Calculated properties

At the r²SCAN level, S_Cl in cubic antiperovskite Na3OCl (site fraction 1/8) shows a total magnetic moment per cell of 0.998 μ_B and a highest spin moment of any atom of 0.121 μ_B.
At the SCAN level, sodium tellurite (space group P-3, no. 147) shows an average electron effective mass of 1.08 mₑ.
According to GFN1-xTB (tight binding), ordered Si0.5Ge0.375Sn0.125 (space group Pm, no. 6) has a cell volume per atom of 23.9 Å^3/atom.
According to GGA-PBE, a two-dimensional structure of RuFeCl6 (space group R3, no. 146) (layer number N = 1) (remark: doubtful: it includes the strain energy of another functional's geometry) has a ΔH_f of -0.73 eV/atom.